rev-vdW-DF2//r²SCAN+rVV10 predicts that the reaction [C5H14NSi]* + Hf(NMe2)4 → NMe2* + [C5H14NSi]Hf(NMe2)3* (Hf(NMe2)4 = tetrakis(dimethylamido)hafnium) at a full inhibitor layer of (dimethylamino)trimethylsilane (bound by SiMe3(NMe2) → SiC5H14N* + ½ H2; 1.9 per nm²) on clean ruthenium (0001) surface (in-plane cell area 1.57 nm²) (remark: not checked against measurements) has an adsorbed-product state energy with respect to the isolated reactants of 0.40 eV.
PBEsol ΔSCF on r²SCAN+rVV10 geometries predicts that a surface Ti atom (bonded to 5 N, and to F of the adsorbate; 0.1 Å below the adsorbate-free surface's top heavy atom; one of 2 alike) beside intact adsorbed CF3COOH on bare TiN(100) (coverage 0.86 per nm²) (remark: its lab check passed, but had no case like this; at best metastable, as a reacted form is lower) has a ΔBE(Ti 2p3/2) vs. the substrate peak of -0.03 eV.
LAK + a wind-force scattering model gives the vacancy-mediated Si self-diffusion jump in Mo5Si3 in I4/mcm (jump from Si Wyckoff position 4a to a symmetry-equivalent site, length 2.45 Å, fractional displacement (0, 0, -0.5)) (remark: the same calculation in r2SCAN missed its lab check; the calculated sign isn't robust; its sign is often wrong in transition metals) an electromigration wind-force coefficient K, Z*_wind × ρ, with j parallel to the jump vector (negative = force in the direction of electron flow) of 10 μΩ·cm.
ωB97M-V//ωB97X-D3(BJ) predicts that gaseous c-C6H12 (name: cyclohexane) has a C 2p character of the vertically ionized orbital of 73 %, a H 1s character of the vertically ionized orbital of 26 % and an rms radius of the orbital vacated by ionization without geometry relaxation of 2.0 Å.
PBEsol predicts that randomly placed N atoms on C sites in TiC in Fm-3m (5.8 per 100 lattice sites, or 12% of the C sites) has a density of 5.07 g cm⁻³ and a (V − V_perfect)/V_perfect at equal number of lattice sites (uncertainty ≥ 0.5 pp) of -0.7 %.
optB88-vdW//rev-vdW-DF2 gives CH2CCH2/β-Mo2N(001) (mixed Mo/N termination) (remark: the same calculation in rev-vdW-DF2 missed its lab check) a ΔE_ads (negative for stable adsorption) of -2.89 eV and a formation energy referenced to gas-phase CH4 and H2 of 1.76 eV.
r2SCAN predicts that an O atom (bonded to 1 In, 1 Ga and 2 Zn at 1.82 to 2.53 Å) in a-In–Ga–Zn–O with cation ratio In:Ga:Zn = 1:1:4 (defect-free, melt-quenched sample 4) (remark: such values missed their lab check; a learned potential made the glass) has an oxygen-17 quadrupolar coupling C_Q of -3.56 MHz and an electric-field-gradient (EFG) asymmetry η of 0.88.
DD-PBE0 gives nitrogen substituting for oxygen in amorphous InGaZnO4 with a low density of 4.75 g/cm³ (E_F = E_C, relative to ½N2 and ½O2, O site with neighbors Ga (1.84 Å), Ga (2.02 Å), In (2.25 Å) and Zn (2.35 Å) in the pristine host) (remark: a learned potential made the glass; not checked against measurements, and a related check on crystals missed; a single hole may be bound too weakly; one site in one model) an energy of formation for charge state 0 of 4.72 eV.
PBEsol on rescaled r²SCAN geometries gives an unsupported 0.63-nm-thick nanosheet with (110) faces, made of RhAl in Pm-3m (3-layer slab) a N(E_F) of 0.490 states/(eV atom).
scalar-relativistic ωB97M-V gives an isolated pair of neutral Ge and Hf atoms (lowest electronic state found, relative to the separate atoms) (remark: not checked against measurements) a potential energy of interaction with the atoms 0.35 Å apart of 8033.2 eV, a potential energy of interaction with the atoms 0.4 Å apart of 5421.4 eV, a potential energy of interaction with the atoms 0.45 Å apart of 3795.6 eV, a potential energy of interaction with the atoms 0.5 Å apart of 2728.3 eV, a potential energy of interaction with the atoms 0.6 Å apart of 1457.0 eV and a potential energy of interaction with the atoms 0.7 Å apart of 797.3 eV.
r²SCAN-D4//ωB97X-D3(BJ) predicts that the product complex of the gas-phase protolysis Ni(CH2CHCH2)Cp + CH3OH → Ni(CH3O)Cp + CH3CHCH2 (multiplicity: singlet) (remark: not checked against measurements) has a ΔH(298 K) relative to separated reactants of -14.5 kJ mol⁻¹.
PBEsol + Boltzmann transport with a constant mean free path predicts that CuAu-type NaBi (r²SCAN geometry) (remark: the same calculation in r2SCAN missed its lab check; without dispersion, so weakly bound layers or chains may lie too far apart; the lattice has imaginary phonons at 295 K in one or more functionals; a component's sign depends on the scattering that is assumed; so anisotropic that a polycrystal's value can lie far from the mean) has a normal Hall coefficient at 295 K (low field along a, negative for n-type conduction) of 2.55 ×10⁻¹⁰ m³/C, an ordinary Hall coefficient R_0 in the low-field limit (T = 295 K, H ∥ c, negative for electrons) of 0.051 ×10⁻¹⁰ m³/C and a direction-averaged ordinary low-field Hall coefficient R_H at 295 K (negative for electrons) of 1.72 ×10⁻¹⁰ m³/C.
ωB97M-V/SMD//B3LYP-D4 with no outer waters predicts that aqueous [Fe(CN)2(H2O)4]⁺ (octahedral, sextet, ligand bound by 2 C; ligand, in any protonation state: cyanide) has a Fe–C(ligand) WBI of 0.41, a smallest Wiberg bond order among the Fe–OH2 bonds of 0.18 and a largest Fe–water Wiberg bond order of 0.23.
r²SCAN-D4//ωB97X-D3(BJ) gives the gas-phase dissociation SnMe2F → SnMe2 + F (remark: not checked against measurements) a bond dissociation energy at 0 K of 4.22 eV.
LDA predicts that HfO2 (polar orthorhombic, No. 29) doped with Al and V on 3.12% and 3.12% of the cation sites respectively (fully relaxed Hf30AlVO64 supercell, one special quasi-random structure) has a mean static dielectric constant at fixed strain of 24.4, a clamped static relative permittivity along a (long axis) of 22.6, a static dielectric constant along b at fixed strain of 25.8 and a static dielectric constant parallel to the polarization axis c at constant strain of 24.7.
DD-PBE0 on r²SCAN geometries predicts that an extra Ag atom in amorphous As2Se3 (charge +1, mean over cells) (remark: the same calculation in r2SCAN missed its lab check; a learned potential made the glass; the guest binds to a flaw of the glass in some cells) has an E_m (10 Å, from lowest-energy site) of 0.59 eV.
a collision-limit estimate on ωB97M-V//PBE0-D3(BJ) predicts that the gas-phase reaction AlMe2Br → AlMeBr + Me (remark: not checked against measurements) has a log₁₀ of the upper-bound high-pressure-limit rate coefficient in s⁻¹ at 200 °C of -21.0, a log₁₀ of the upper-bound high-pressure-limit rate coefficient in s⁻¹ at 300 °C of -14.2 and a log₁₀ of the upper-bound high-pressure-limit rate coefficient in s⁻¹ at 400 °C of -9.4.
r²SCAN + defect scattering theory gives N in an interstitial position in Al3V in I4/mmm (TiAl3 prototype, Pearson symbol tI8) (remark: not checked against measurements; only the initial slope, as a whole at.% may add far less; may not be converged with the cell's size) an isotropic average of the dilute-limit defect resistivity per at.% of 501 μΩ cm per at.%, a residual resistivity increase per at.% of defects along [100], dilute limit of 565 μΩ cm per at.% and a Δρ_0,c per at.% in the dilute limit of 372 μΩ cm per at.%.
r²SCAN+rVV10 gives one N2 molecule in non-crystalline AlN (at rest in the deepest energy well of a single cell, centered 1.93 Å from the closest atom of the undisturbed matrix, with a closest contact of 2.11 Å between N and Al) (remark: a learned potential made the glass; bonds of the glass change; for the intact gas, which may also react with the glass; the gas is partly an ion, which semilocal DFT favours) a total Bader charge of the molecule of -0.40 e, a molecular bond length d of 1.122 Å, a displacement of the most displaced atom of the amorphous host of 0.69 Å and a distortion energy of the glass matrix of 0.33 eV.
detailed balance with unit sticking on RPBE//rev-vdW-DF2 predicts that adsorbed WOBr2 on W(110) (remark: the same calculation in rev-vdW-DF2 missed its lab check on binding energies; some starts fell apart, so it may be short-lived) has a base-10 logarithm of the desorption rate constant in s⁻¹ at 200 °C of -18.2, a base-10 logarithm of the desorption rate constant in s⁻¹ at 300 °C of -11.8 and a base-10 logarithm of the desorption rate constant in s⁻¹ at 400 °C of -7.3.
r2SCAN predicts that Tc substituting for Ga in beta-Ga2O3 in C2/m (Ga site with 6 O ligands, mean bond length 2.00 Å, net spin moment 3 μB when the charge is +1 and 2 μB when it is 0) (remark: such energies were too low in their lab check) has a vertical photoionisation energy for electron release from charge state 0 of 0.92 eV.
r2SCAN gives a Zn atom (bonded to 4 O; 3.12 Å from the defect) at an O vacancy holding one H (charge -1; as H on metal; the missing O was bonded to 1 In and 3 Zn; nearest metals Zn at 2.0 Å, Zn at 2.1 Å, Zn at 2.4 Å, In at 2.5 Å and Zn at 3.1 Å) in a-InZnO (In:Zn = 1:3) (remark: such values missed their lab check; a learned potential made the glass; it may ionize in a larger cell; metals trap two of the electrons, and in HSE06 such forms are almost never as stable as charge +1; includes a lasting rearrangement of the glass; the sign means little, as η is near 1) a ⁶⁷Zn quadrupolar coupling constant C_Q of -16.7 MHz and an electric-field-gradient (EFG) asymmetry η of 0.94.
transition-state theory on ωB97M-V//r²SCAN+rVV10 gives pentanenitrile adsorbed on a-Al2O3 with an OH site density of 7.2 sites/nm² (10 Pa gas pressure, 1.11 nm² cell) (remark: not checked against measurements; one patch of a glass that a learned potential made; the slab has a lower form) a common logarithm of the fraction of sites occupied by the intact molecule at equilibrium at 250 °C, disregarding reactions of -2.9.
HSE06 gives Sc substituting for C in 3C-SiC (+1 charge state, Sc relaxes to an interstitial-like position next to the vacated site) (remark: from a small supercell, whose images affect the defect strongly) an on-site IFC of Sc (softest axis) of 24.9 eV/Å², an intermediate principal on-site spring constant k_mid of scandium of 32.6 eV/Å² and a Sc self-force constant along the stiffest principal axis of 32.6 eV/Å².
transition-state theory on ωB97M(2)//PBE0-D3(BJ) predicts that the gas-phase reaction SiH2Br2 + H2O → SiH2Br(OH) + HBr (remark: not checked against measurements; the barrier from the reactants' complex may be much higher) has a common logarithm of the pseudo-unimolecular rate constant in s⁻¹ at 200 °C with the co-reactant at 100 Pa of -3.3, a common logarithm of the pseudo-unimolecular rate constant in s⁻¹ at 300 °C with the co-reactant at 100 Pa of -2.3 and a common logarithm of the pseudo-unimolecular rate constant in s⁻¹ at 400 °C with the co-reactant at 100 Pa of -1.5.
LAK + Boltzmann transport with a constant relaxation time predicts that TaCoB2 in Pnma (r²SCAN meta-GGA geometry, axes labelled c, a, b from longest to shortest) (remark: the same calculation in r2SCAN missed its lab check on Hall coefficients for a constant mean free path; a component's sign depends on the scattering that is assumed) has a normal Hall coefficient at 295 K (low field along a, negative for n-type conduction) of 5.32 ×10⁻¹⁰ m³/C, a 295 K ordinary Hall coeff. (low field, B along b, − for electrons, + for holes) of 3.49 ×10⁻¹⁰ m³/C, an ordinary Hall coefficient R_0 in the low-field limit (T = 295 K, H ∥ c, negative for electrons) of -2.22 ×10⁻¹⁰ m³/C and a direction-averaged ordinary low-field Hall coefficient R_H at 295 K (negative for electrons) of 2.20 ×10⁻¹⁰ m³/C.
ωB97X-D3(BJ) predicts that gaseous Mo(iPrCp)2 (name: bis(isopropylcyclopentadienyl)molybdenum) has a ZPE of 9.229 eV.
optB88-vdW//r²SCAN+rVV10 predicts that the reaction [C4H9S]* + Hf(NEtMe)4 → NEtMe* + [C4H9S]Hf(NEtMe)3* (Hf(NEtMe)4 = tetrakis(ethylmethylamido)hafnium) at a full inhibitor layer of butanethiol (bound by BuSH → C4H9S* + ½ H2; 6.1 per nm²) on clean copper (111) surface (in-plane cell area 1.48 nm²) (remark: not checked against measurements; a product has no bond to the surface, and might desorb; a surface atom is drawn up, over an unknown barrier; the separated products may be too high) has an E(separated products) − E(separated reactants) of 3.68 eV.
rev-vdW-DF2//r²SCAN+rVV10 predicts that the reaction BH3(g) → BH2* + H* (dissociative adsorption) at the two atoms of one dimer (bare Ge and bare Ge) on bare Ge0.875Sn0.125(001)-2×1 surface, epitaxially strained to germanium (−1.9%) (in-plane supercell area 2.56 nm²) (remark: r2SCAN+rVV10 missed its lab check on barriers; one random arrangement of the alloy) has an activation barrier relative to the adsorbed state of 0.19 eV and a ΔE_TS with reactants at infinite separation as reference of -0.97 eV.
harmonic transition-state theory on RPBE//rev-vdW-DF2 gives the reaction H2O* + I* → HI* + OH* on Si-terminated TaSi2(10-12) a log₁₀(k_−1/s⁻¹), reverse step, per site with θ = 1 for each reacting adsorbate, T = 300 °C of 8.6.
HSE06 on r²SCAN geometries gives an O atom (bonded to 2 In and 1 Zn at 1.92 to 2.15 Å) in a-In–Ga–Zn–O with cation ratio In:Ga:Zn = 3:1:1 (defect-free, melt-quenched sample 1) (remark: such values missed their lab check; a learned potential made the glass) an oxygen-17 quadrupolar coupling C_Q of 5.23 MHz.
r2SCAN gives Al on Si sites at the (211) twin boundary in C11b MoSi2 (Si-site substitution at the site of greatest compression, GB area per solute 0.85 nm²) (remark: not checked against measurements) a ΔE_seg from a substitutional site in bulk MoSi2 (negative = attractive) of 0.23 eV.